We ran DFT (PBEsol) on Au2In2SnSb (P-4m2) and found that its softest optical mode frequency at q = 0 (negative if unstable) is 41.98 cm⁻¹, its ρph(300 K) in the ab plane is 20.53 μΩ-cm, its phonon contribution to the c-axis resistivity at 300 K is 19.81 μΩ-cm, its electron-phonon coupling constant λ is 0.618 and its electronic MFP λe (T = 300 K) is 7.037 nm.

When NaAlPH (P6_3mc) is calculated with MACE-MPA-0 (machine-learned potential), the atomic volume is 17 Å^3/atom.

When Y2BiO2 (I4/mmm) (+4.5% uniaxial deformation along [100], cell otherwise fixed) is calculated with DFT (r2SCAN), the nearest-neighbor distance averaged over all atoms is 2.504 Å, the shortest bond length from Y to its first coordination sphere is 2.224 Å and the longest Y–neighbour distance in the first coordination sphere is 2.272 Å.

We ran SOGGA on Hf4PtRh (P4/mmm) and found that its formation enthalpy is -0.7 eV per atom.

When HfS2 (phase not stated) is measured, the band gap is 1.96 eV (single crystal, 298 K, indirect, E perpendicular to c, optical transmission). We ran HSEsol on HfS2 (R-3m) and found that its calculated band-gap energy is 1.7 eV.

When Zn7SeTe6 (R3m) is calculated with DFT (PBEsol), the atomic volume is 27 Å^3/atom.

When CaAgRhH6 (F-43m) (ε_[001] = -0.75%, uniaxial) is calculated with PET-OMat-S (machine-learned potential), the atomic volume is 10 Å^3/atom.

We ran r²SCAN+D3(BJ) on In5GaSe3S3 (P3m1) (ε_biax = +0.75% in the (0001) plane) and found that its E_strain is 0.918 meV per atom and its average in-plane stress (σxx + σyy)/2 (tensile > 0) is 0.714 GPa.

We ran SCAN+rVV10 on MgPtPdSn (F-43m) (in the MgPtPdAl lattice) and found that its near-Fermi-level density of states (DOS, window half-width ≈ 0.2 eV) is 0.299 states/eV per atom and its Fermi-surface average of vF is 10.67 10⁵ m/s.

We ran DFT (r2SCAN) on MoTaAlC (P6_3mc) and found that its formation enthalpy is -0.4 eV per atom.

When LuCuO2 (R-3m) (ε_biax = +1% in the (10-10) plane) is calculated with MS0, the atomic volume is 15 Å^3/atom.

We ran BEEF-vdW on MnAl (P4/mmm) (pressure: 10 GPa) and found that its net magnetization is 0.9 μB per atom.